First-principles data

A Zn atom (bonded to 4 O; to 5 O without the defect; 2.56 Å from the defect) at an O vacancy (charge +2; the missing O was bonded to 1 Ga and 3 Zn; nearest metals Zn at 2.2 Å, Zn at 2.4 Å, Ga at 2.4 Å, Zn at 2.6 Å and Ga at 3.1 Å) in amorphous oxide with a metal composition of In:Ga:Zn = 1:1:4 was studied in r2SCAN meta-GGA (remark: such values missed their lab check; a learned potential made the glass), where its quadrupole coupling C_Q of ⁶⁷Zn equals 27.4 MHz and its field-gradient asymmetry η equals 0.53. Within ωB97M-V//ωB97X-D3(BJ), gas-phase fragmentation of the SnFBr⁻ anion to SnBr⁻ and atomic fluorine (remark: not checked against measurements) is found to have a dissociation energy at 0 K of 5.08 eV.